{"formula": "electron-induced heterolytic cleavage TeOF2 → TeF2⁺ + O⁻ in the gas phase", "xc": "ωB97M-V//ωB97X-D3(BJ)", "remark": "not checked against measurements", "thermochemical threshold energy at 0 K [eV]": 11.98}
{"formula": "dissociative ionization of gas-phase FeF2(CO)2 by electron impact to give FeF(CO)2⁺ + F + 2e⁻", "xc": "B2GP-PLYP-D3(BJ)//ωB97X-D3(BJ)", "remark": "not checked against measurements", "thermochemical threshold energy at 0 K [eV]": 12.10}
{"formula": "SnH(CF3) + H⁻ channel of DEA to gaseous SnH2(CF3)", "xc": "ωB97M-V//ωB97X-D3(BJ)", "remark": "not checked against measurements", "thermochemical threshold energy at 0 K [eV]": 1.13}
{"formula": "gas-phase dissociative ionization e⁻ + SnMe(OMe)2 → SnMe(OMe)⁺ + OCH3 + 2 e⁻", "xc": "ωB97M-V//ωB97X-D3(BJ)", "remark": "not checked against measurements", "thermochemical threshold energy at 0 K [eV]": 9.85}
{"formula": "gas-phase dissociative ionization e⁻ + HfCpF → HfCp⁺ + F + 2 e⁻", "xc": "PBE0-D3(BJ)//ωB97X-D3(BJ)", "remark": "not checked against measurements; a ground state's spin is unsure", "thermochemical threshold energy at 0 K [eV]": 12.73}
{"formula": "production of SH⁻ plus SeH by dissociative attachment of a free electron to vapor-phase SeH(SH)", "xc": "PBE0-D3(BJ)//ωB97X-D3(BJ)", "remark": "not checked against measurements", "thermochemical threshold energy at 0 K [eV]": 0.21}
{"formula": "gas-phase dissociative ionization e⁻ + SiF2(OtBu) → SiF(OtBu) + F⁺ + 2 e⁻", "xc": "r²SCAN-D4//ωB97X-D3(BJ)", "remark": "not checked against measurements", "thermochemical threshold energy at 0 K [eV]": 22.32}
{"formula": "gas-phase electron-impact dissociative ionization GeF2Cl2 + e⁻ → F⁺ + GeFCl2 + 2e⁻", "xc": "ωB97M-V//ωB97X-D3(BJ)", "remark": "not checked against measurements", "thermochemical threshold energy at 0 K [eV]": 22.55}
{"formula": "electron-induced heterolytic cleavage InF2I → InF2⁺ + I⁻ in the gas phase", "xc": "B2GP-PLYP-D3(BJ)//ωB97X-D3(BJ)", "remark": "not checked against measurements", "thermochemical threshold energy at 0 K [eV]": 8.76}
{"formula": "gas-phase dissociative ionization e⁻ + BCl2(NHtBu) → BCl2⁺ + NHtBu + 2 e⁻", "xc": "B2GP-PLYP-D3(BJ)//ωB97X-D3(BJ)", "remark": "not checked against measurements", "thermochemical threshold energy at 0 K [eV]": 12.84}
{"formula": "gas-phase ion-pair formation e⁻ + Te(NMe2)(OH) → Te(OH)⁻ + NMe2⁺ + e⁻", "xc": "ωB97M-V//ωB97X-D3(BJ)", "remark": "not checked against measurements; a ground state's spin is unsure; the ion is taken intact, though it has a lower isomer", "thermochemical threshold energy at 0 K [eV]": 8.98}
{"formula": "gas-phase electron-impact dissociative ionization e + Mo(OH)2 → Mo(OH)⁺ + OH + 2e", "xc": "B2GP-PLYP-D3(BJ)//ωB97X-D3(BJ)", "remark": "not checked against measurements", "thermochemical threshold energy at 0 K [eV]": 11.79}